First-principles data

amorphous SiO2 with 4.1 OH/nm², reaction [C6H5O]* + Ru(tmm)(CO)3 → [C6H5O]Ru(tmm)(CO)2* + CO (Ru(tmm)(CO)3 = tricarbonyl(trimethylenemethane)ruthenium) at a full inhibitor layer of phenol (bound by phenol + OH* → C6H5O* + H2O; 4.1 per nm²), less one molecule per cell,, lateral cell area: 1.45 nm² by rev-vdW-DF2//r²SCAN+rVV10 (remark: not checked against measurements; one patch of a glass that a learned potential made; the slab has a lower form) → reaction energy (from the separated reactants to the adsorbed products) 1.89 eV, reaction energy (from the separated reactants to the separated products) 2.02 eV